Simulation summary

r2SCAN+rVV10 run on a-SiO2 slab with 4.1 surface OH per nm², benzaldehyde adsorbed, slab cell with a surface area of 1.45 nm² (remark: one patch of a glass that a learned potential made; the slab has a lower form) finished: difference in cell dipole moment, after minus before adsorption (positive if its positive end points outward) = -0.08 e Å, vibrational zero-point term in the adsorption energy = 0.08 eV, ΔS_ads (harmonic, 250 °C, 1 bar) = -199 J/(mol K)
r2SCAN+rVV10 run on a-Si3N4 with 4.3 NH2/nm² and 4.3 NH/nm², pyridine adsorbed, slab cell with a surface area of 1.16 nm² (remark: one patch of a glass that a learned potential made; the slab has a lower form) finished: difference in cell dipole moment, after minus before adsorption (positive if its positive end points outward) = 0.44 e Å, vibrational zero-point term in the adsorption energy = 0.05 eV, ΔS_ads (harmonic, 250 °C, 1 bar) = -168 J/(mol K)